Simulation summary

crystal & space group & case & functional & remark & result \\
\hline
Sc$_{5}$Bi$_{3}$SbTe & Cm & - & GAM & doubtful: it includes the strain energy of another functional's geometry & enthalpy of mixing ΔH$_{mix}$ from the I4/m end members Sc$_{5}$Bi$_{4}$Te and Sc$_{5}$Sb$_{4}$Te 1.660 meV per atom \\
Pt$_{2}$Au$_{13}$ & P-1 & - & r²SCAN & - & D(E) averaged from about 0.4 eV below to about 0.4 eV above E$_{F}$ 0.292 states/eV per atom \\
LiLa2FeO6 & R-3 & Lu substituting for La, 25% Lu & LDA+U & not the ground state & net spin magnetisation per cell 6 μB; largest local magnetic moment (spin contribution) 2.752 μB \\
Heusler MnRu$_{2}$Ga & Fm-3m & Ga-site Pb ($\mathrm{Pb_{Ga}}$), 1 in every 8 substituted & r²SCAN & not the ground state & unit cell dimension a 6.008 angstrom; average distance from the dopant site to its 8 nearest neighbors 2.697 angstrom; relative change in volume per atom 2.376 % \\